PtAgNiAl (Pmmm) was studied in PET-OMat-S (machine-learned potential), where its bulk modulus B equals 160 GPa.
Within MACE-MPA-0 (machine-learned potential), the bismuth aluminum selenide BiAlSe3 (R3c, no. 161) is found to have a bulk modulus B of 45 GPa.
Within r2SCAN+rVV10, zinc-blende gallium antimonide is found to have a bulk modulus B of 54 GPa. In experiments on it, the bulk modulus is 55 GPa (crystalline).
the silver gold nitride AgAu2N (P4/mmm, no. 123) was studied in PET-OMat-S (machine-learned potential), where its bulk modulus B equals 84 GPa.
the yttrium indium nitride Y2InN3 (Immm, no. 71) was studied in PET-OMAD-S (machine-learned potential), where its bulk modulus B equals 161 GPa.
Na6Cl5Br (Cmmm, no. 65) was studied in GGA-PBE, where its bulk modulus B equals 23 GPa.
Within MACE-MPA-0 (machine-learned potential), the Li-Sc-Ta-Co compound Li2ScTaCo4 (R-3m, no. 166) is found to have a bulk modulus B of 133 GPa.
Ag2CdIn (Pmm2) was studied in SevenNet-l3i5 (machine-learned potential), where its bulk modulus B equals 60 GPa.
Within AM05, nickel (Fm-3m, no. 225) is found to have a bulk modulus B of 227 GPa. As measured, Ni (Fm-3m) has a bulk modulus of 190 GPa (polycrystal, 300 K).
Within GGA-PBE, the indium gallium antimonide In2GaSb3 (I-4m2, no. 119) is found to have a bulk modulus B of 39 GPa.
Within r²SCAN, Hg4S3Se (P3m1, no. 156) is found to have a bulk modulus B of 56 GPa.
Within GFN1-xTB (tight binding), Al3PAs2 (Imm2, no. 44) is found to have a bulk modulus B of 68 GPa.